{"compound": "Ti2InN", "space_group": "P63/mmc", "system": "(10-10)-oriented surface", "method": "RPBE", "RPBE ΔE_ads(*H) [eV]": -0.38}
{"compound": "Zr2MoBN2", "space_group": "Cmcm", "method": "DFT-r2SCAN", "ΔEf [eV/atom]": -1.47}
{"compound": "Mg29Ga2Te32", "space_group": "P-42m", "system": "(221)-oriented surface", "method": "r²SCAN+rVV10", "surface energy γ [J/m2]": 0.55}
{"compound": "BC18O2F15", "space_group": "P-1", "method": "DFT-HSE06", "calculated E_gap [eV]": 4.81}
{"compound": "Na2AlThHO4", "space_group": "I4/mcm", "method": "DFT-PBEsol", "ΔEf [eV/atom]": -2.32}
{"compound": "Y3Zr2Sn3", "space_group": "P63/mcm", "system": "(0001)-oriented surface", "method": "RPBE", "remark": "on (0001), C next to Zr, H to Y and Zr", "RPBE dissociative adsorption energy of CH4 (adjacent fragments) [eV]": -0.38}
{"compound": "CsAlTe2", "space_group": "I-42d", "system": "Be substituting for Al", "method": "the study of a defect (r²SCAN+rVV10, against HSE06's band edges, with one trapped carrier's self-interaction removed)", "impurity formation energy for a Fermi level at the center of the band gap [eV]": 0.08}
{"compound": "Nb4O5", "space_group": "Cmmm", "method": "DFT-r2SCAN", "ΔEf [eV/atom]": -2.39}
{"compound": "Li2Mg2Mo3O8", "space_group": "Cm", "method": "DFT-PBEsol", "mass per unit volume [g/cm3]": 5.47}
{"compound": "BaSrRhTaO6", "space_group": "F-43m", "method": "DFT-r2SCAN", "shear modulus [GPa]": 101, "E-modulus [GPa]": 256}
{"compound": "Ti3Si", "space_group": "Cmcm", "system": "no spin", "method": "DFT-r2SCAN", "ΔEf [eV/atom]": -0.48}
{"compound": "wurtzite MgSe", "space_group": "P63mc", "system": "(10-10) surface", "method": "r²SCAN+rVV10", "surface energy γ [J/m2]": 0.59}
{"compound": "Ta2NiS6", "space_group": "P-31m", "method": "r²SCAN+rVV10", "calculated E_gap [eV]": 0.66}
{"compound": "NaLiCdSiTe4", "space_group": "I-4", "method": "HSE06+D3", "volume [Å^3/atom]": 30.0}
{"compound": "ScTi4C5", "space_group": "I4/m", "method": "DFT-r2SCAN", "shear modulus [GPa]": 161, "E-modulus [GPa]": 393}
{"compound": "MnCu3As2", "space_group": "P4mm", "method": "DFT-r2SCAN", "remark": "the magnetic order is undecided", "magnetization M [μB/atom]": 0.71}
{"compound": "Ca2Mg", "space_group": "Fddd", "method": "DFT-r2SCAN", "magnetization M [μB/atom]": 0.00}
{"compound": "YScAl", "space_group": "I4/mmm", "system": "interstitial N atom", "method": "DFT-r2SCAN", "Eb of one added N atom [eV]": 4.31, "partial atomic volume of a single added N atom [Å3]": 0.4, "change in total magnetic moment of the cell on adding one N atom [μB]": 0.00}
{"compound": "LaIrBr", "space_group": "P-3m1", "method": "DFT-r2SCAN", "volume [Å^3/atom]": 30.0}
{"compound": "Li2Si2O5", "space_group": "Pbcm", "method": "DFT-r2SCAN", "bulk modulus K [GPa]": 75}
{"compound": "FeNiP", "space_group": "P4/nmm", "method": "DFT-r2SCAN", "mass per unit volume [g/cm3]": 7.08, "energy above the lowest-energy combination of other phases [meV atom⁻¹]": 31, "cohesive energy per atom [eV/atom]": 4.64, "Fermi-level density of states [per eV per atom]": 0.29}
{"compound": "Cr2P", "space_group": "P21/m", "system": "spin polarization neglected", "method": "DFT-r2SCAN", "ΔEf [eV/atom]": -0.16}
{"compound": "CaZnPbAs2", "space_group": "P-3m1", "method": "DFT-HSE06", "calculated E_gap [eV]": 0.49}
{"compound": "BaZn4S5", "space_group": "P213", "method": "r²SCAN+rVV10", "shear modulus [GPa]": 24, "E-modulus [GPa]": 63}
{"compound": "ZrMo3N3", "space_group": "P4mm", "method": "DFT-r2SCAN", "remark": "the magnetic order is undecided", "magnetization M [μB/atom]": 0.00}
{"compound": "Mo2Al3B2", "space_group": "Cmmm", "method": "DFT-r2SCAN", "volume [Å^3/atom]": 12.1}
{"compound": "ZnBeO2", "space_group": "Pna21", "method": "DFT-HSE06", "calculated minimum direct band gap [eV]": 4.78, "mass per unit volume [g/cm3]": 4.90, "energy above the lowest-energy combination of other phases [meV atom⁻¹]": 35}
{"compound": "Cd2ScTaO6", "space_group": "P21/c", "method": "DD-r²SCANH with spin-orbit coupling", "calculated E_gap [eV]": 4.96}
{"compound": "L10 PdCd", "system": "(211)-oriented surface", "method": "DFT-r2SCAN", "surface energy γ [J/m2]": 1.25}
{"compound": "Ti3WGe4Sb2Te2", "space_group": "P4mm", "method": "DFT-r2SCAN", "magnetization M [μB/atom]": 0.00}
{"compound": "RbPt2IrSe6", "space_group": "C2/m", "method": "DFT-HSE06", "calculated minimum direct band gap [eV]": 2.00}
{"compound": "Sr16Co7PtMo8O48", "space_group": "P-1", "method": "r²SCAN+U", "mass per unit volume [g/cm3]": 5.88, "energy above the lowest-energy combination of other phases [meV atom⁻¹]": 25}